When C substituting for N (site 2 of 3) in HfNb5N6 in P-6m2 (16.7% C) is calculated with DFT (PBEsol), the length of lattice vector a is 3.000 Å, the lattice constant c is 16.42 Å, the average nearest-neighbor distance at the 6-coordinate dopant site is 2.187 Å and the volume change per atom is 1.060 %.
We ran DFT (PBE) on Ti3VO8 in Pm and found that its length of lattice vector a is 5.944 Å, its length of lattice vector b is 3.746 Å and its lattice constant c is 9.031 Å.